First-principles data

Compound & Space group & Case & Functional & Calculated VBM–CBM gap [eV] \\
\hline
Cd1 O5 Te2 & C2/c & - & HSE06 & 3.3 \\
SO2 & Aea2 & at 0.5 GPa & GW (G0W0 from r2SCAN) & 6.7 \\
Co3Pd2Ni & Imma & - & r²SCAN & 0.0 \\
Ca2SrCuO4 & Cmmm & - & PBEsol+DMFT & 0.0 \\